DFT results

Within MACE-MPA-0 (machine-learned potential), Na₂ThAs₂ [P-3m1] (using the Na₂ThP₂ cell parameters) is found to have a C44 of 27.49 GPa, a Poisson's ratio νH in the Hill approximation of 0.326, a longitudinal acoustic velocity (polycrystalline average) of 4.124 km s⁻¹, a S-wave velocity of the polycrystalline material of 2.097 km s⁻¹ and a Debye temperature (elastic) of 239.9 K. Within DFT (LDA), Cu₅Ir [P4/mmm] (remark: doubtful: it includes the strain energy of another functional's geometry) is found to have a formation enthalpy of 0.1 eV atom⁻¹. Cs₃AuGe₄ [Pmmn] was studied in DFT (LDA) (remark: doubtful), where its hole conductivity effective mass (directional harmonic mean) equals 0.399 m₀. Within DFT-HSE06, Cu₂ZnHfS₄ [Pmn2₁] is found to have a calculated bandgap of 2.6 eV.